{"compound": "gaseous Cr(CO)5(CNMe)", "system": "name: pentacarbonyl(methyl isocyanide)chromium", "method": "r2SCAN-D4//ωB97X-D3(BJ)", "remark": "not checked against measurements; the double hybrid and the other functionals disagree", "adiabatic IP [eV]": 7.72}